MoO₂Cl₂* → MoO₂Cl* + Cl* on Mo(110) precovered with 14.3 Al/nm², 1.12 nm² of surface per periodic cell; rev-vdW-DF2 (remark: this method missed its lab check on clean surfaces' barriers); Ea,app (from the gas-phase reactant): -3.33 eV; ΔETS relative to the clean surface (gas-phase reference for both): 1.16 eV
CH₃CH(CH₃)OH(ads) → CH₃CH(CH₃)O(ads) + H(ads) on Ru(0001) at a CH₂CHCHCH₂ precoverage of 2.0 nm⁻², 1.02 nm² of surface per periodic cell; rev-vdW-DF2 (remark: this method missed its lab check on clean surfaces' barriers; any barrier to entering the layer is left out); Ea,app (from the gas-phase reactant): -0.19 eV
elementary step (CH₃)₂NNH₂* → N(CH₃)₂* + NH₂* on Rh(111) at an Cl precoverage of 6.0 nm⁻², 1.01 nm² of surface per periodic cell; optB88-vdW//rev-vdW-DF2 (remark: the same calculation in rev-vdW-DF2 missed its lab check on clean surfaces' barriers; the layer rearranges into a higher form than its reference, and a lower one may exist; any barrier to entering the layer is left out); Ea,app (from the gas-phase reactant): -0.95 eV
reaction Ir(EtCp)(cod)* → Ir(cyclo[CCH2CH2CHCHCH2CH2CH])(EtCp)* + H* on Ir(100), cod: 1,5-cyclooctadiene; RPBE//rev-vdW-DF2; Ea,app (from the gas-phase reactant): 1.07 eV